{"formula": "free-standing β-Ga2O3 (010) slab (C2/m phase) with 10 cation layers", "case": "indexed with a = 12.2 Å, b = 3.0 Å, c = 5.8 Å, coverage of 3 NH3 per 69 Å² on each surface", "xc": "r2SCAN on r2SCAN+rVV10 geometries", "remark": "not checked against measurements; sensitive to the arrangement of H", "unsigned vacuum potential jump ΔV_vac between opposite faces [eV]": 0.00}
{"formula": "a free-standing (010) film of 6 cation layers cut from non-polar orthorhombic (Pbcn) Hf0.5Zr0.5O2", "case": "indexed on a 4.9 × 5.7 × 5.2 Å cell, Hf and Zr in alternate planes, with 1 H2O taken up on each face per 26 Å² cell", "xc": "LDA on r2SCAN+rVV10 geometries", "remark": "not checked against measurements; it may have no barrier to the lower form; sensitive to the arrangement of H; only metastable", "unsigned vacuum potential jump ΔV_vac between opposite faces [eV]": 0.48}
{"formula": "a free-standing (110) film of 4 cation layers cut from rutile (P42/mnm) SnO2", "case": "2×1 cell, with 4 HF taken up on each face per 43 Å² cell", "xc": "r2SCAN on r2SCAN+rVV10 geometries", "remark": "not checked against measurements; some molecules are loosely bound and turn easily; sensitive to the arrangement of H", "unsigned vacuum potential jump ΔV_vac between opposite faces [eV]": 0.00}
{"formula": "unsupported (011) nanosheet comprising 8 cationic layers of orthorhombic Pbcn-HfO2", "case": "indexed with a = 4.9 Å, b = 5.7 Å, c = 5.2 Å, coverage of 3 H2O per 38 Å² on each surface", "xc": "r2SCAN+rVV10", "remark": "not checked against measurements; sensitive to the arrangement of H", "unsigned vacuum potential jump ΔV_vac between opposite faces [eV]": 0.01, "ionization energy shift with respect to the bare film (referenced to the bulk band edge, average of both faces) [eV]": -1.31}